Simulation summary

Formula	Case	Method	Remark	Enthalpy of mixing from the two-dimensional end members Al2PBr and Ga2PBr of the same structure type [meV atom⁻¹]
Al3GaP2Br2	two-dimensional (2D) nanosheet	HSEsol	doubtful: it includes the strain energy of another functional's geometry	-24.61
AlGaPBr	sheet	HSEsol	doubtful: it includes the strain energy of another functional's geometry	13.96